Calculated properties

Formula & Symmetry & System & Method & Electron work function [eV] \\
\hline
LaCuIn2(100) surface & #63 & t_film = 9.0 Å & r2SCAN+SOC & 3.55 \\
YIrSn & Pnma & (001) surface, 8.0 Å film & r2SCAN & 3.37 \\